Simulation summary

Task: estimate the r2SCAN meta-GGA result for Sr₂TeO₅ (#14).
Answer: volume 15.0 Å^3/atom